Crystal  Symmetry  System  Functional  Remark  Result
rock-salt ScP  -  S-for-P substitution, substitution level 1/27  HSE06  -  density of electronic states g(E) within roughly 0.4 eV on either side of the Fermi level 0.087 states/eV per atom
BaSrAgSb  F-43m, cubic  neutral Ag on the Sr site, 32-site supercell, all Δμ = 0 relative to the elemental phases  HSE06  doubtful: it includes the strain energy of another functional's geometry  formation energy 2.18 eV
Ta2Co  I4/mcm, tetragonal  Ti-for-Ta substitution, substitution level 1/16  r2SCAN+SOC  -  density of electronic states g(E) within roughly 0.4 eV on either side of the Fermi level 0.885 states/eV per atom
Ca2LaBiO6  R-3  (11-20) surface, 9.0 Å film  r2SCAN+D3(BJ)-ATM  -  surface formation energy 1.10 J/m^2
NbWS4  R3m, rhombohedral  -  r2SCAN+D3(BJ)  -  density of electronic states g(E) within roughly 0.4 eV on either side of the Fermi level 0.354 states/eV per atom
SrAu6Ga2  C2/m  neutral Au-on-Sr antisite, 36-atom cell  r2SCAN  -  average outward displacement of the defect's nearest neighbors -0.048 Å; largest atomic shift in the host crystal 0.124 Å
Ta2W2Ru  I4/mmm, tetragonal  neutral vacancy on the Ru sublattice, 25-site supercell, all Δμ = 0 relative to the elemental phases  PBEsol  -  formation energy 2.33 eV
HfZrAsP  P-6m2, hexagonal  -  PET-OMat-S (machine-learned potential)  -  ΔHf -1.27 eV atom⁻¹
NiAs-type MgTe  P63/mmc  Cl substituting for Te, 1 in 36  r2SCAN  -  lattice parameter a 4.201 Å; c 6.878 Å; average distance from the impurity site to the 6 nearest atoms 3.050 Å; ΔV/V (per-atom volumes) -0.162 %
In5NAs4  I-4, tetragonal  neutral vacancy on the In sublattice (next to 1 N), 30-site supercell, all Δμ = 0 relative to the elemental phases  PBEsol  -  formation energy 3.29 eV
FeCoTe4  P2/m, monoclinic  -  r2SCAN+rVV10  -  V/N 23.6 A^3/atom
Ti2VMo5  I4/mmm, tetragonal  Nb-for-vanadium substitution, substitution level 1/4  r2SCAN  -  lattice parameter a 6.275 Å; c 6.255 Å; average distance from the impurity site to the 8 nearest atoms 2.754 Å; ΔV/V (per-atom volumes) 0.980 %
Ag3Sn  Imm2, orthorhombic  (100)-oriented surface, 7.8 Å slab  LDA  doubtful: it includes the strain energy of another functional's geometry  surface formation energy 1.04 J/m^2
MnSe  I-4m2, tetragonal  neutral vacancy on the Se sublattice, 32 atoms/cell  PBEsol  -  average outward displacement of the defect's nearest neighbors -0.579 Å; largest atomic shift in the host crystal 0.583 Å
TaFe2Pt  I-4m2, tetragonal  (100)-oriented surface, 5.6 Å slab  r2SCAN  doubtful: it includes the strain energy of another functional's geometry  surface formation energy 2.68 J/m^2
ordered Si0.5Ge0.1875Sn0.3125  P1, triclinic  neutral vacancy on the Si sublattice (site 6 of 8), 32 atoms/cell  r2SCAN  doubtful: a label or description may not fit the structure that was computed  average outward displacement of the defect's nearest neighbors -0.574 Å